DFT results

zinc-blende ZnSe (F-43m), Sn on Zn's site, charge +2 by DFT (PBEsol) → distance between Sn and its 4 nearest Se neighbours 2.57 Å, radial force constant k_r between Sn and each of its 4 nearest Se neighbours 6.7 eV/Å²